First-principles data

At the PBE0-D3(BJ)/SMD//B3LYP-D4 level, the aqueous cleavage of the Si-O bond of Si(OH)2-O in the ring Si(OH)2O(Si(OH)2O)3 (a cluster model of SiO2) by HF with H3O⁺ (3 further explicit waters, etchant at 1 mol/L, its parts already together, associative path) (remark: this method missed its lab check; the change with temperature is unreliable) shows a decadic logarithm of the Eyring–Polanyi rate per bond in s⁻¹ at 80 °C with the pre-formed etchant complex at 1 mol dm⁻³ of 4.3.
At the ωB97M-V/C-PCM//B3LYP-D4 level, the aqueous cleavage of the Si-N bond of Si(NH2)2(OH)-NHSiH3 (a cluster model of silicon nitride) by two HF (3 further explicit waters, etchant at 1 mol/L, its parts already together, associative path) (remark: this method missed its lab check; the change with temperature is unreliable; probably overstates the barrier, as another protonated group would leave first; ωB97M-V's Si-N barriers are far below those from measured etch rates) shows a decadic logarithm of the Eyring–Polanyi rate per bond in s⁻¹ at 80 °C with the pre-formed etchant complex at 1 mol dm⁻³ of 5.8.
According to PBE0-D3(BJ)/SMD//B3LYP-D4, the cleavage of the Ta–O bond by H3PO4 in water for the TaO(OH)2-OTaO(OH)2 cluster model of Ta2O5 (extra explicit waters: 3, etchant: 1 M, path: new group binds to the metal first) (remark: this method missed its lab check; the change with temperature is unreliable; the metal has fewer neighbors than in many solids, so may react far more easily than its film; the metal may hold too few waters; ωB97M-V's barriers on metals are below measured ones; forms with a further bridge, which can be much lower, were left out) has a log10 of the reaction rate per bond in 1/s from the Eyring equation at 80 °C with 1 M etchant of 4.2 and a log10 of the reaction rate per bond in 1/s from the Eyring equation at 160 °C with 1 M etchant of 5.7.
According to ωB97M-V/C-PCM//B3LYP-D4, SiGeSn cluster model Si(SiH3)(SnH3)(OH)-H undergoing Si-H oxidation by H2O2 in water (3 extra explicit waters, c(etchant) = 1 mol/L, oxidation in one step) (remark: this method missed its lab check; the change with temperature is unreliable; B3LYP-D4 and ωB97M-V disagree, so the saddle may be misplaced; a lower path may exist; probably too high, as this functional overestimates saddles with a long O-O bond) has a log10 of the reaction rate per bond in 1/s from the Eyring equation at 80 °C with 1 M etchant of -13.0.